Calculated properties

Crystal; Case; Method; Remark; Lower estimate of log10 of the relative uptake rate, W(110) vs. SiO2, at T = 350 °C; Upper limit of log10 of the uptake rate on W(110) over that on SiO2 at 350 °C
pristine W(110) compared to a-SiO2 with a surface OH density of 4.1 per nm²; "initial uptake of HfCl4 after the inhibitor isopropanol (100 Pa; a full layer wherever it stays), P_prec = 10 Pa"; transition-state theory on rev-vdW-DF2//r²SCAN+rVV10 (no better than guessing on published processes); "this method missed its lab check on sticking probabilities; first steps on ideal surfaces, not a film's selectivity; one patch of a glass that a learned potential made; the limits are for a further step that takes 1 s or no time; the slab has a lower form; this approach missed its lab check on selectivity; uptake on SiO2 is rough; uptake on W(110) is rough"; -11.6; -10.3